Computed values

r2SCAN+rVV10 predicts that Th2IrI2 (space group C2/m, no. 12) has an unscreened intraband plasma energy of 2.33 eV, a smallest principal Drude plasma energy ħω_p of 0.55 eV, a lowest volume plasmon energy E_p of 15.13 eV, a solar-weighted absorptance of an optically thick sample of 66 %, a luminous transmittance T_lum for a 10 nm thin film of 59 % and an energy width ΔE of the hyperbolic window of 0.11 eV. r2SCAN+rVV10 shifted to the HSE06 gap gives Tutton's salt (NH4)2Mg(SO4)2·6H2O a static index of refraction (electronic only) of 1.49, an optical dielectric constant of 2.22, a real refractive index (589 nm) of 1.50, a static electronic birefringence of 0.011, a Δn at 589 nm of 0.011 and a reciprocal dispersive power of 87. Experimentally, it has a refractive index of 1.473 (boussingaultite, single crystal, at 589 nm, middle principal value, artificial crystals, prism method) and a size of the birefringence of 0.01 (boussingaultite, single crystal, at 589 nm). r2SCAN predicts that BaZn2Si2O7 (space group Cmcm, no. 63) has a m_e*[010] of 0.42 m0, an electron effective mass along the c axis of 0.43 m0 and a conduction-band effective mass along a of 0.44 m0. r2SCAN predicts that CaYNi4 (space group F-43m) has a mean Bader charge on calcium atoms of 1.22 e, a mean Bader charge on yttrium atoms of 1.51 e and a mean Bader charge on nickel atoms of -0.68 e. r2SCAN predicts that ScPd6Pb (space group P4/mmm, no. 123) has a volume per atom of 16.3 Å³/atom. r2SCAN gives Ti16C5N3 (space group Cm, no. 8) a DOS at E_F of 0.63 per eV per atom. r2SCAN predicts that K2TlAl3F12 (space group R-3m, no. 166) has an average electron effective mass of 1.80 m0. r2SCAN+rVV10 predicts that Ag2PtI5 (space group Cm) has a volume per atom of 31.4 Å³/atom.